Simulation summary

Task: estimate the HSE06 result for the Ba_La defect in La2Cu2O5 (P42/m, no. 84) (1/8 substitution) (remark: doubtful: the cell isn't fully relaxed).
Answer: ΔE_sub 3.06 eV

Task: estimate the SevenNet-0 (machine-learned potential) result for the Cd_Li defect in Li2CaGe (Fm-3m, no. 225) (1/32 substitution).
Answer: ΔE_sub 0.27 eV

Q: What does PET-OMAD-S (machine-learned potential) give for the Pt_Ag defect (4-fold site) in LaAg2Al2 (Cmme, no. 67) (1/12 substitution)?
A: The ΔE_sub is -1.60 eV.

Task: estimate the PBEsol result for the Hg_Ga defect (site 2 of 2) in MgZrGa6 (P4/mmm, no. 123) (1/24 substitution).
Answer: ΔE_sub 0.33 eV

Q: What does r2SCAN give for the Pd_Rh defect in half-Heusler ScRhTe (1/8 substitution)?
A: The ΔE_sub is 1.11 eV.

Task: estimate the PBEsol result for the N_O defect (site 4 of 4) in Ti3VO8 (P2/m, no. 10) (1/32 substitution).
Answer: ΔE_sub 3.73 eV

Q: What does PBEsol give for Sb substituting for Se in Ag2CdSiS3Se (Cm) (1 in 4)?
A: The ΔE_sub is 1.67 eV.

Q: What does r2SCAN give for the Ni_V defect in Zr2TiVN4 (R3m, no. 160) (1/4 substitution) (remark: doubtful: the cells may differ in a second way, such as a distortion that only some of them made, so their differences needn't come from the stated change)?
A: The ΔE_sub is 2.86 eV.

Task: estimate the HSE06 result for Bi substituting for Ti in Ti3Cu3O (Fd-3m) (1 in 12).
Answer: ΔE_sub 1.49 eV

Q: What does r2SCAN-L give for Ge substituting for Ga in Ca3GaO (Pm-3m) (1 in 8) (remark: doubtful: it includes the strain energy of another functional's geometry)?
A: The ΔE_sub is -0.85 eV.

Q: What does LDA give for Br substituting for Li (site 2 of 2) in hexagonal LiO (P63/mmc) (1 in 16) (remark: doubtful: it includes the strain energy of another functional's geometry)?
A: The ΔE_sub is 5.28 eV.

Q: What does HSE06 give for the As_Si defect (next to 5 Ni, 2 Pd and 2 Pt) in PtPd2Ni5Si4 (Pm, no. 6) (1/8 substitution)?
A: The ΔE_sub is 0.95 eV.

Task: estimate the MACE-MPA-0 (machine-learned potential) result for Mn substituting for Cr in CrAl3 (I4/mmm) (1 in 8).
Answer: ΔE_sub -0.35 eV

Q: What does HSE06 give for the P_As defect in scheelite-type lanthanum arsenate (1/10 substitution)?
A: The ΔE_sub is -3.69 eV.

Task: estimate the LDA result for the W_Mo defect in MoCu2Al6 (P-3m1, no. 164) (1/4 substitution) (remark: doubtful: it includes the strain energy of another functional's geometry).
Answer: ΔE_sub 0.65 eV

Task: estimate the r2SCAN+rVV10 result for the Hf_Cu defect in delafossite ScCuO2 (R-3m, no. 166) (1/7 substitution).
Answer: ΔE_sub -0.20 eV

Q: What does HSE06 give for the Sr_Na defect in NaHf2N3 (P-3m1, no. 164) (1/4 substitution) (remark: doubtful: it includes the strain energy of another functional's geometry)?
A: The ΔE_sub is -0.23 eV.

Task: estimate the r2SCAN result for the Cu_Ni defect in NiBiTe (Pmn21, no. 31) (1/8 substitution).
Answer: ΔE_sub 0.43 eV

Q: What does r2SCAN give for the Te_P defect in AgCu5P (P4/mmm, no. 123) (1/4 substitution)?
A: The ΔE_sub is 1.48 eV.

Q: What does PBEsol give for the Te_P defect (site 2 of 6) in WMo3P6As2 (Cm, no. 8) (1/18 substitution)?
A: The ΔE_sub is 2.43 eV.

Task: estimate the vdW-DF2 result for the Ta_Nb defect (site 1 of 2) in Hf2ZrNb2S10 (P3m1, no. 156) (1/6 substitution) (remark: doubtful: it includes the strain energy of another functional's geometry).
Answer: ΔE_sub 0.03 eV

Task: estimate the mBEEF result for Mo substituting for Al (6-fold site) in delta-Al3Ni2 (P-3m1) (1 in 18) (remark: doubtful: it includes the strain energy of another functional's geometry).
Answer: ΔE_sub 3.02 eV

Q: What does r2SCAN give for the Cd_Ag defect in Ag3NbS4 (P-43m, no. 215) (1/12 substitution)?
A: The ΔE_sub is 0.36 eV.

Q: What does r2SCAN+rVV10 give for P substituting for O (site 6 of 6) in Ca2LaNbO6 (Pc) (1 in 24)?
A: The ΔE_sub is 6.92 eV.

Task: estimate the HSE06 result for As substituting for Si (next to 6 Mo, 3 Si and 1 Ti) in Ti2Mo4Si5 (C2/c) (1 in 20).
Answer: ΔE_sub 0.85 eV

Q: What does HSE06 give for the Cd_Zn defect (site 1 of 2) in zinc telluride (ZnTe) (Pmmn, no. 59) (1/12 substitution) (remark: doubtful: it includes the strain energy of another functional's geometry)?
A: The ΔE_sub is 0.15 eV.

Q: What does MACE-MPA-0 (machine-learned potential) give for the Al_Ga defect (site 1 of 3) in Sr2Pd3AuGa4 (P-4m2, no. 115) (1/16 substitution)?
A: The ΔE_sub is -0.07 eV.

Task: estimate the PBEsol result for the Mn_Ta defect in TaCo2Al (Fm-3m, no. 225) (1/8 substitution).
Answer: ΔE_sub 0.54 eV

Task: estimate the r2SCAN+SOC result for the Ta_Ti defect (next to 2 Al and 10 Ti) in Ti8Al (I4/mmm, no. 139) (1/24 substitution) (remark: doubtful: it includes the strain energy of another functional's geometry).
Answer: ΔE_sub 0.13 eV

Q: What does r2SCAN+D3(BJ)-ATM give for the N_C defect (next to 6 Ti) in ZrTi3C2 (P-3m1, no. 164) (1/12 substitution)?
A: The ΔE_sub is -2.10 eV.

Task: estimate the r2SCAN result for the Sn_Bi defect in Cu2InBi2Se2O4 (I4/mmm, no. 139) (1/8 substitution) (remark: doubtful: it includes the strain energy of another functional's geometry).
Answer: ΔE_sub 0.09 eV

Task: estimate the MS-PBEl result for the Re_Sr defect (6-fold site) in tristrontium silicate (Sr3SiO5) (P4/ncc, no. 130) (1/12 substitution) (remark: doubtful: it includes the strain energy of another functional's geometry).
Answer: ΔE_sub 8.44 eV